Calculated properties

amorphous In-Ga-Zn oxide (In:Ga:Zn = 10:1:1), In atom (bonded to 5 O; 2.76 Å from the defect) at an O vacancy (charge +2; the missing O was bonded to 4 In; nearest metals In at 2.2 Å, In at 2.4 Å, In at 2.7 Å, In at 2.8 Å and In at 3.5 Å)
functional: DFT-r2SCAN
remark: not checked against measurements; a learned potential made the glass; without the cell's charged background, about 0.2 eV higher per unit of positive charge; with the core hole its sign may differ
In 1s binding energy shift without final-state effects, relative to the In average in the defect-free film: 0.65 eV
defect-induced initial-state shift in the In 1s binding energy of the same atom: 0.42 eV

a-InZnO (In:Zn = 1:1), In atom (bonded to 5 O; 3.43 Å from the defect) at interstitial H (charge +1; as a hydroxyl; nearest metals Zn at 2.5 Å, Zn at 2.5 Å, In at 2.7 Å, In at 3.0 Å and In at 3.0 Å)
functional: DFT-r2SCAN
remark: not checked against measurements; a learned potential made the glass; without the cell's charged background, about 0.2 eV higher per unit of positive charge; with the core hole its sign may differ
In 1s binding energy shift without final-state effects, relative to the In average in the defect-free film: 0.04 eV
defect-induced initial-state shift in the In 1s binding energy of the same atom: 0.01 eV

a-InGaO (In:Ga = 3:1), In atom (bonded to 5 O; to 6 O without the defect; 3.23 Å from the defect) at interstitial H (charge +1; as a hydroxyl; nearest metals In at 2.6 Å, In at 2.6 Å, In at 2.6 Å, In at 2.8 Å and In at 3.2 Å)
functional: DFT-r2SCAN
remark: not checked against measurements; a learned potential made the glass; includes a lasting rearrangement of the glass; without the cell's charged background, about 0.2 eV higher per unit of positive charge; with the core hole its sign may differ
In 1s binding energy shift without final-state effects, relative to the In average in the defect-free film: 0.42 eV
defect-induced initial-state shift in the In 1s binding energy of the same atom: 0.01 eV

low-density non-crystalline InGaZnO4 (mass density 5.53 g/cm³), In atom (bonded to 5 O; 3.21 Å from the defect) at an O vacancy holding one H (charge -1; as H on metal; the missing O was bonded to 1 Ga and 2 Zn; nearest metals Zn at 1.2 Å, Zn at 1.8 Å, Ga at 1.9 Å, Zn at 3.3 Å and Ga at 3.8 Å)
functional: DFT-r2SCAN
remark: not checked against measurements; a learned potential made the glass; it may ionize in a larger cell; metals trap two of the electrons, and in HSE06 such forms are almost never as stable as charge +1; without the cell's charged background, about 0.2 eV higher per unit of positive charge; with the core hole its sign may differ
In 1s binding energy shift without final-state effects, relative to the In average in the defect-free film: -0.19 eV
defect-induced initial-state shift in the In 1s binding energy of the same atom: -0.10 eV

a-InZnO (In:Zn = 5:1), In atom (bonded to 6 O; to 7 O without the defect; 3.68 Å from the defect) at an O vacancy (charge +2; the missing O was bonded to 1 In and 2 Zn; nearest metals In at 2.2 Å, Zn at 2.3 Å, Zn at 2.5 Å, In at 3.2 Å and In at 3.7 Å)
functional: DFT-r2SCAN
remark: not checked against measurements; a learned potential made the glass; without the cell's charged background, about 0.2 eV higher per unit of positive charge; with the core hole its sign may differ
In 1s binding energy shift without final-state effects, relative to the In average in the defect-free film: 0.20 eV
defect-induced initial-state shift in the In 1s binding energy of the same atom: -0.04 eV

glassy In2O3, In atom (bonded to 5 O; 3.75 Å from the defect) at an O vacancy holding one H (charge +1; as H on metal; the missing O was bonded to 4 In; nearest metals In at 2.0 Å, In at 2.1 Å, In at 2.2 Å, In at 2.9 Å and In at 3.5 Å)
functional: DFT-r2SCAN
remark: not checked against measurements; a learned potential made the glass; without the cell's charged background, about 0.2 eV higher per unit of positive charge; with the core hole its sign may differ
In 1s binding energy shift without final-state effects, relative to the In average in the defect-free film: -0.18 eV
defect-induced initial-state shift in the In 1s binding energy of the same atom: 0.03 eV

a-InGaZnO (In:Ga:Zn = 3:2:1), In atom (neighbours O at 2.04, 2.10, 2.21, 2.21 and 2.27 Å; nearest metal Ga at 3.01 Å), undefected host, quenched structure no. 7
functional: DFT-r2SCAN
remark: not checked against measurements; a learned potential made the glass
In 1s binding energy shift without final-state effects, relative to the In average in the defect-free film: 0.48 eV

amorphous In-Ga-Zn oxide (In:Ga:Zn = 5:1:6), In atom (bonded to 6 O; 3.04 Å from the defect) at interstitial H (charge -1; as a hydroxyl; nearest metals Zn at 2.3 Å, In at 2.5 Å, Ga at 2.8 Å, In at 3.0 Å and Zn at 3.2 Å)
functional: DFT-r2SCAN
remark: not checked against measurements; a learned potential made the glass; it may ionize in a larger cell; metals trap two of the electrons, and in HSE06 such forms are almost never as stable as charge +1; includes a lasting rearrangement of the glass; without the cell's charged background, about 0.2 eV higher per unit of positive charge; with the core hole its sign may differ
In 1s binding energy shift without final-state effects, relative to the In average in the defect-free film: 0.13 eV
defect-induced initial-state shift in the In 1s binding energy of the same atom: 0.21 eV

a-InGaZnO (In:Ga:Zn = 2:1:3), In atom (bonded to 6 O; 3.96 Å from the defect) at an O vacancy (charge 0; the missing O was bonded to 2 In and 2 Zn; nearest metals In at 1.6 Å, Zn at 1.8 Å, In at 2.3 Å, Zn at 2.5 Å and Zn at 3.4 Å)
functional: DFT-r2SCAN
remark: not checked against measurements; a learned potential made the glass; with the core hole its sign may differ
In 1s binding energy shift without final-state effects, relative to the In average in the defect-free film: -0.11 eV
defect-induced initial-state shift in the In 1s binding energy of the same atom: -0.03 eV

amorphous In-Ga-Zn oxide (In:Ga:Zn = 1:1:2), In atom (bonded to 5 O; to 6 O without the defect; 2.67 Å from the defect) at an O vacancy (charge 0; the missing O was bonded to 2 In, 1 Ga and 1 Zn; nearest metals Ga at 1.6 Å, In at 1.9 Å, Zn at 2.3 Å, In at 2.7 Å and Ga at 3.0 Å)
functional: DFT-r2SCAN
remark: not checked against measurements; a learned potential made the glass; includes a lasting rearrangement of the glass; with the core hole its sign may differ
In 1s binding energy shift without final-state effects, relative to the In average in the defect-free film: 0.02 eV
defect-induced initial-state shift in the In 1s binding energy of the same atom: 0.10 eV

a-InGaO (In:Ga = 2:1), In atom (bonded to 5 O; to 6 O without the defect; 3.85 Å from the defect) at an O vacancy with one H 2.8 Å away (charge -1; as H on metal; the missing O was bonded to 2 In and 2 Ga; the metals nearest to the vacant site are In at 1.8 Å, Ga at 1.9 Å, In at 2.2 Å, Ga at 2.5 Å and Ga at 3.6 Å)
functional: DFT-r2SCAN
remark: not checked against measurements; a learned potential made the glass; metals trap two of the electrons, and in HSE06 such forms are almost never as stable as charge +1; includes a lasting rearrangement of the glass; without the cell's charged background, about 0.2 eV higher per unit of positive charge; with the core hole its sign may differ
In 1s binding energy shift without final-state effects, relative to the In average in the defect-free film: 0.28 eV
defect-induced initial-state shift in the In 1s binding energy of the same atom: -0.26 eV

a-InGaZnO (In:Ga:Zn = 2:3:1), In atom (neighbours O at 2.01, 2.06, 2.08, 2.16 and 2.58 Å; nearest metal Zn at 2.79 Å), undefected host, quenched structure no. 8
functional: DFT-r2SCAN
remark: not checked against measurements; a learned potential made the glass
In 1s binding energy shift without final-state effects, relative to the In average in the defect-free film: -0.04 eV

amorphous In-Ga-Zn oxide (In:Ga:Zn = 2:1:2), In atom (bonded to 6 O; to 5 O without the defect; 3.89 Å from the defect) at interstitial H (charge -1; as H on metal; nearest metals Ga at 1.6 Å, Ga at 1.9 Å, Zn at 3.1 Å, In at 3.1 Å and Ga at 3.4 Å)
functional: DFT-r2SCAN
remark: not checked against measurements; a learned potential made the glass; usually not the lowest form at this charge; includes a lasting rearrangement of the glass; without the cell's charged background, about 0.2 eV higher per unit of positive charge; with the core hole its sign may differ
In 1s binding energy shift without final-state effects, relative to the In average in the defect-free film: -0.16 eV
defect-induced initial-state shift in the In 1s binding energy of the same atom: -0.40 eV

a-InZnO (In:Zn = 1:3), In atom (bonded to 5 O; 3.27 Å from the defect) at an O vacancy (charge 0; the missing O was bonded to 1 In and 3 Zn; nearest metals In at 1.7 Å, Zn at 1.8 Å, Zn at 2.1 Å, Zn at 2.5 Å and In at 3.3 Å)
functional: DFT-r2SCAN
remark: not checked against measurements; a learned potential made the glass; it may ionize in a larger cell; with the core hole its sign may differ
In 1s binding energy shift without final-state effects, relative to the In average in the defect-free film: 0.40 eV
defect-induced initial-state shift in the In 1s binding energy of the same atom: 0.26 eV

a-InGaZnO (In:Ga:Zn = 3:1:1), In atom (bonded to 6 O; to 5 O without the defect; 3.76 Å from the defect) at interstitial H (charge -1; as H on metal; nearest metals In at 1.8 Å, In at 2.2 Å, In at 2.8 Å, Ga at 3.6 Å and In at 3.6 Å)
functional: DFT-r2SCAN
remark: not checked against measurements; a learned potential made the glass; the structure isn't a minimum in HSE06; usually not the lowest form at this charge; includes a lasting rearrangement of the glass; without the cell's charged background, about 0.2 eV higher per unit of positive charge; with the core hole its sign may differ
In 1s binding energy shift without final-state effects, relative to the In average in the defect-free film: 0.35 eV
defect-induced initial-state shift in the In 1s binding energy of the same atom: -0.14 eV

a-InZnO (In:Zn = 2:1), In atom (bonded to 5 O; 3.66 Å from the defect) at two interstitial H from a split H2 (charge 0; as one H on metal and a hydroxyl; the metals nearest to either H are Zn at 1.6 Å, Zn at 1.7 Å, In at 2.6 Å, Zn at 2.6 Å and In at 2.6 Å)
functional: DFT-r2SCAN
remark: not checked against measurements; a learned potential made the glass; with the core hole its sign may differ
In 1s binding energy shift without final-state effects, relative to the In average in the defect-free film: 0.32 eV
defect-induced initial-state shift in the In 1s binding energy of the same atom: 0.00 eV

a-InGaZnO (In:Ga:Zn = 4:1:1), In atom (bonded to 5 O; 3.14 Å from the defect) at an O vacancy (charge 0; the missing O was bonded to 3 In; nearest metals In at 1.7 Å, In at 2.1 Å, In at 2.5 Å, In at 3.1 Å and In at 3.1 Å)
functional: DFT-r2SCAN
remark: not checked against measurements; a learned potential made the glass; it may ionize in a larger cell; with the core hole its sign may differ
In 1s binding energy shift without final-state effects, relative to the In average in the defect-free film: 0.00 eV
defect-induced initial-state shift in the In 1s binding energy of the same atom: 0.19 eV

amorphous In-Ga-Zn oxide (In:Ga:Zn = 1:4:1), In atom (bonded to 5 O; 3.60 Å from the defect) at an O vacancy (charge +2; the missing O was bonded to 3 Ga; nearest metals Ga at 1.7 Å, Ga at 2.3 Å, Ga at 2.3 Å, Ga at 3.4 Å and Ga at 3.6 Å)
functional: DFT-r2SCAN
remark: not checked against measurements; a learned potential made the glass; without the cell's charged background, about 0.2 eV higher per unit of positive charge; with the core hole its sign may differ
In 1s binding energy shift without final-state effects, relative to the In average in the defect-free film: 0.10 eV
defect-induced initial-state shift in the In 1s binding energy of the same atom: 0.24 eV